Task: estimate the LDA result for Co2Se3 in R-3c.
Answer: DOS within ~0.4 eV of EF 0.542 states/eV per atom